First-principles data

We ran r2SCAN+rVV10 on HCl on an initially clean TiO2(101) surface, anatase polymorph (molecularly adsorbed at 0.86 per nm²) and found that its shortest adsorbate–surface Cl–Ti distance is 2.85 Å, its shortest donor-H-to-acceptor distance in Cl-H···O hydrogen bonds from the adsorbate is 1.81 Å and its largest adsorption-induced change in Cl-H bond length is 0.046 Å.
When GeCl4 adsorbed on bare TiN(100) (coverage 0.86 per nm², intact) is calculated with r2SCAN+rVV10 (remark: partly dissociated, with a bond stretched by over 18%), the shortest adsorbate–surface Cl–Ti distance is 2.50 Å and the largest adsorption-induced change in Ge-Cl bond length is 0.389 Å.